{"formula": "electron-induced fragmentation of gas-phase PtCl into Cl⁺, a neutral platinum atom and 2 outgoing electrons", "xc": "ωB97M-V//ωB97X-D3(BJ)", "remark": "not checked against measurements; a ground state's spin is unsure", "thermochemical threshold at 0 K [eV]": 16.39}
{"formula": "gas-phase negative ion formation via e⁻ + BF(NH₃) → B(NH₃) + F⁻", "xc": "B2GP-PLYP-D3(BJ)//ωB97X-D3(BJ)", "remark": "not checked against measurements", "thermochemical threshold at 0 K [eV]": 3.89}
{"formula": "the gas-phase dissociative electron attachment e⁻ + MoCpMe2 → MoMe2⁻ + Cp", "xc": "PBE0-D3(BJ)//ωB97X-D3(BJ)", "remark": "not checked against measurements; a ground state's spin is unsure", "thermochemical threshold at 0 K [eV]": 2.72}
{"formula": "electron-impact ion-pair formation from gas-phase CHF₂O giving HCOF⁺ and F⁻", "case": "parent molecule: difluoromethoxy radical", "xc": "r²SCAN-D4//ωB97X-D3(BJ)", "remark": "not checked against measurements", "thermochemical threshold at 0 K [eV]": 10.09}
{"formula": "BOF + F⁺ + 2e⁻ channel in the electron ionization of gas-phase BOF₂", "xc": "r²SCAN-D4//ωB97X-D3(BJ)", "remark": "not checked against measurements", "thermochemical threshold at 0 K [eV]": 20.86}
{"formula": "electron-impact ion-pair formation from gas-phase RuCl₂Br₂ giving RuClBr₂⁺ and Cl⁻", "xc": "ωB97M-V//ωB97X-D3(BJ)", "remark": "not checked against measurements; a ground state's spin is unsure", "thermochemical threshold at 0 K [eV]": 8.26}
{"formula": "gas-phase ion-pair formation e⁻ + AlMe(NHMe) → AlMe⁺ + NHMe⁻ + e⁻", "xc": "r²SCAN-D4//ωB97X-D3(BJ)", "remark": "not checked against measurements", "thermochemical threshold at 0 K [eV]": 10.09}
{"formula": "the gas-phase ion-pair formation e⁻ + SnH2Me → SnH2⁺ (as loosely held pieces) + CH3⁻ + e⁻", "xc": "PBE0-D3(BJ)//ωB97X-D3(BJ)", "remark": "not checked against measurements", "thermochemical threshold at 0 K [eV]": 9.59}
{"formula": "gas-phase ion-pair process e⁻ + V(NH₂)₃ → V(NH₂)₂⁺ + NH₂⁻ + e⁻", "xc": "B2GP-PLYP-D3(BJ)//ωB97X-D3(BJ)", "remark": "not checked against measurements", "thermochemical threshold at 0 K [eV]": 9.65}
{"formula": "gas-phase dissociative ionization e⁻ + Hf(NMe2)2(NEtMe) → Hf(NMe2)2 + NEtMe⁺ (rearranged) + 2 e⁻", "xc": "ωB97M-V//ωB97X-D3(BJ)", "remark": "not checked against measurements", "thermochemical threshold at 0 K [eV]": 8.80}
{"formula": "e + Co(SiCl₃)(CO)₄ → SiCl₃ + Co(CO)₄+ + 2e (dissociative ionization, gas phase)", "xc": "B2GP-PLYP-D3(BJ)//ωB97X-D3(BJ)", "remark": "not checked against measurements; the double hybrid and the other functionals disagree; a ground state's spin is unsure", "thermochemical threshold at 0 K [eV]": 12.01}
{"formula": "the gas-phase dissociative ionization e⁻ + BCl2(acac) → BCl(acac) + Cl⁺ + 2 e⁻", "case": "acac: acetylacetonato", "xc": "r²SCAN-D4//ωB97X-D3(BJ)", "remark": "not checked against measurements", "thermochemical threshold at 0 K [eV]": 16.31}
{"formula": "gas-phase dissociative electron attachment e⁻ + IrCp(CO)(NH3) → IrCp(NH3)⁻ (rearranged) + CO", "xc": "ωB97M-V//ωB97X-D3(BJ)", "remark": "not checked against measurements", "thermochemical threshold at 0 K [eV]": 2.54}
{"formula": "PdF₂ + F⁺ + 2e⁻ channel in the electron ionization of gas-phase PdF₃", "xc": "B2GP-PLYP-D3(BJ)//ωB97X-D3(BJ)", "remark": "not checked against measurements; a ground state's spin is unsure", "thermochemical threshold at 0 K [eV]": 19.22}
{"formula": "gas-phase dissociative ionization e⁻ + InMe(SiH3) → InMe + SiH3⁺ + 2 e⁻", "xc": "PBE0-D3(BJ)//ωB97X-D3(BJ)", "remark": "not checked against measurements", "thermochemical threshold at 0 K [eV]": 9.37}
{"formula": "gas-phase dissociative electron attachment e⁻ + AlMe2Br → AlMeBr⁻ + CH3", "xc": "ωB97M-V//ωB97X-D3(BJ)", "remark": "not checked against measurements", "thermochemical threshold at 0 K [eV]": 1.90}
{"formula": "the gas-phase ion-pair formation e⁻ + TiCp2Me2 → TiCpMe2⁺ + Cp⁻ + e⁻", "xc": "ωB97M-V//ωB97X-D3(BJ)", "remark": "not checked against measurements", "thermochemical threshold at 0 K [eV]": 8.05}
{"formula": "gas-phase ion-pair formation e⁻ + TiCl(NMe2)2 → TiCl(NMe2)⁺ + NMe2⁻ + e⁻", "xc": "B2GP-PLYP-D3(BJ)//ωB97X-D3(BJ)", "remark": "not checked against measurements", "thermochemical threshold at 0 K [eV]": 9.77}
{"formula": "gas-phase dissociative electron attachment e⁻ + Nb(NtBu)(OH)3 → Nb(OH)3 + NtBu⁻", "xc": "r²SCAN-D4//ωB97X-D3(BJ)", "remark": "not checked against measurements; a ground state's spin is unsure", "thermochemical threshold at 0 K [eV]": 5.58}
{"formula": "dissociative ionization of gas-phase HfF₂Cl₂ by electron impact to give HfFCl₂⁺ + F + 2e⁻", "xc": "PBE0-D3(BJ)//ωB97X-D3(BJ)", "remark": "not checked against measurements", "thermochemical threshold at 0 K [eV]": 14.58}
{"formula": "gas-phase dissociative electron attachment e⁻ + AlH(OMe)2 → Al(OMe)2 + H⁻", "xc": "B2GP-PLYP-D3(BJ)//ωB97X-D3(BJ)", "remark": "not checked against measurements", "thermochemical threshold at 0 K [eV]": 3.08}
{"formula": "gas-phase dissociative ionization e⁻ + GaCl2(dmp) → GaCl2 + dmp⁺ (rearranged) + 2 e⁻", "case": "dmp: 3-dimethylaminopropyl", "xc": "B2GP-PLYP-D3(BJ)//ωB97X-D3(BJ)", "remark": "not checked against measurements", "thermochemical threshold at 0 K [eV]": 9.17}
{"formula": "gas-phase dissociative ionization e⁻ + InMe2(Me-amd) → InMe2 + Me-amd⁺ (rearranged) + 2 e⁻", "case": "Me-amd: N,N'-dimethylacetamidinato", "xc": "PBE0-D3(BJ)//ωB97X-D3(BJ)", "remark": "not checked against measurements", "thermochemical threshold at 0 K [eV]": 11.68}
{"formula": "the gas-phase dissociative electron attachment e⁻ + MoOCl(OMe) → MoCl(OMe) + O⁻", "xc": "B2GP-PLYP-D3(BJ)//ωB97X-D3(BJ)", "remark": "not checked against measurements", "thermochemical threshold at 0 K [eV]": 5.57}